First-principles data

## CaSc4Se5 (space group C2/m), neutral Se vacancy (next to 6 Sc), 30-atom cell
DFT-r2SCAN results
mean density of states in a window of roughly ±0.4 eV centred on E_F: 0.533 states/eV per atom

## MoN2 (space group P-6m2), (11-20) surface, 5.8 Å film
vdW-DF3-opt1 results
remark: doubtful: it includes the strain energy of another functional's geometry
surface energy: 3.4 J/m^2

## MgPtIn(100) slab (space group I4mm), d_slab = 5.2 Å
DFT-r2SCAN results
surface energy: 1.3 J/m^2

## KHg2AlS4 (space group I222), (010) surface, 11.2 Å film
DFT (LDA) results
IP: 6.3 eV

## Ti3NbC2N2 (space group Cmmm), neutral Ti vacancy (next to 2 C and 4 N), 32-atom cell, from the pure elements
PET-OMAD-S (machine-learned potential) results
E_form: 4.7 eV

## Nb3Ag2(110) slab (space group I4/mmm), d_slab = 9.5 Å
HISS results
theoretical VBM–CBM gap: 0.0 eV

## Ag2Cu3In(010) slab (space group Cm), d_slab = 6.1 Å
optB88-vdW results
theoretical VBM–CBM gap: 0.0 eV

## Pd8Cu2In (space group C2/m)
PET-OMat-S (machine-learned potential) results
cell volume per atom: 15 Å^3/atom

## HgGaSbTe(11-20) slab (space group R3m), d_slab = 11.1 Å
N12-SX results
electron affinity: 3.7 eV

## Sn6GeSi5 (space group Pm)
optB88-vdW results
mean density of states in a window of roughly ±0.4 eV centred on E_F: 0.082 states/eV per atom

## WPd4, (001) film, about 8 Å thick
DFT-r2SCAN results
mean density of states in a window of roughly ±0.2 eV centred on E_F: 0.796 states/eV per atom

## Tl3SbAs2Te6 (space group C2/m)
DFT-r2SCAN results
remark: doubtful
harmonic mean of the directional hole effective masses: 0.190 m_0

## Ni3GeSi(11-20) slab (space group P-6m2), d_slab = 5.7 Å
DFT-PBEsol results
mean density of states in a window of roughly ±0.2 eV centred on E_F: 0.577 states/eV per atom

## TiAgAl2 (space group I-4m2), (100) surface, 5.8 Å film
PBEsol+SOC results
mean density of states in a window of roughly ±0.2 eV centred on E_F: 0.993 states/eV per atom

## Pt3Pd(0001) slab (space group P63/mmc), d_slab = 9.3 Å
DFT-r2SCAN results
average nearest-neighbor distance: 2.733 Å
slab thickness d between the centres of the outermost atoms: 7.175 Å
smallest interatomic separation: 2.726 Å

## Sc2FeCo3(10-10) slab (space group P63/mmc), d_slab = 4.2 Å
DFT-PBEsol results
average nearest-neighbor distance: 2.427 Å
slab thickness d between the centres of the outermost atoms: 2.940 Å
smallest interatomic separation: 2.227 Å

## Cs5CuBi2(10-10) slab (space group R-3m), d_slab = 5.6 Å
PET-MAD-S 1.6 (machine-learned potential) results
surface energy: 0.2 J/m^2

## Nb2Si2BiSb (space group P4mm)
DFT-r2SCAN results
mean density of states in a window of roughly ±0.4 eV centred on E_F: 0.241 states/eV per atom
energy of mixing ΔE_mix (reference states: NbSiSb and NbSiBi, both in space group P4/nmm): 8.285 meV/atom

## In3Ga2AlN6 (space group R3)
r2SCAN+rVV10 results
heat of formation: -0.5 eV per atom

## Al3PAs2(110) slab (space group Cmc21), d_slab = 11.9 Å
DFT (LDA) results
IP: 5.7 eV

## MgCdSTe (space group R3m), Mn substituting for Cd (next to 1 S and 3 Te), 1 in 8
HISS results
theoretical maximum gap around the Fermi energy: 1.452 eV
theoretical highest occupied to lowest unoccupied eigenvalue gap: 1.452 eV
total spin magnetic moment of the cell: 5 μB
highest spin moment of any atom: 4.466 μB

## Ir8Cu(100) slab (space group I4/mmm), d_slab = 16.2 Å
HISS results
theoretical VBM–CBM gap: 0.0 eV

## Pb5SnSe6 (space group Amm2), sheet, 2 monolayers
r2SCAN+rVV10 results
m_e*: 0.14 m_0

## ZrPd2Zn2(101) slab (space group P4/mbm), d_slab = 10.6 Å
MACE-MPA-0 (machine-learned potential) results
remark: doubtful: the cell, or its vacuum, may be too small for this result
surface energy: 1.4 J/m^2

## ordered In0.75Ga0.25Se0.75S0.25, sheet
HISS results
electron affinity: 4.1 eV

## Ga6N5Sb (space group Pm), neutral Ga vacancy (site 4 of 6), 24-atom cell
DFT-PBEsol results
mean density of states in a window of roughly ±0.4 eV centred on E_F: 0.289 states/eV per atom

## CaAu4Al8Si (space group P4mm), neutral Au_Al (site 1 of 4), 28-site supercell
DFT-PBEsol results
mean density of states in a window of roughly ±0.4 eV centred on E_F: 0.287 states/eV per atom

## CaRhGeSi2 (space group I4mm), neutral Vac_Ca, 25-site supercell
LAK results
mean density of states in a window of roughly ±0.4 eV centred on E_F: 0.392 states/eV per atom

## Sn5Ge5Si2 (space group Cm)
r2SCAN+SOC results
mean density of states in a window of roughly ±0.4 eV centred on E_F: 0.066 states/eV per atom

## K2PtC6N6 (space group P-31m), Al_C, 1 out of 18
HISS results
theoretical maximum gap around the Fermi energy: 3.583 eV
theoretical highest occupied to lowest unoccupied eigenvalue gap: 3.583 eV
total spin magnetic moment of the cell: 1 μB
highest spin moment of any atom: 0.662 μB

## K2CdAsH (space group P21/m), In substituting for Cd, 1 in 8
MACE-MPA-0 (machine-learned potential) results
substitution energy E_sub: 0.3 eV

## Ti2WRu(110) slab (space group P4/mmm), d_slab = 8.7 Å
optB88-vdW results
remark: doubtful: it includes the strain energy of another functional's geometry
surface energy: 2.8 J/m^2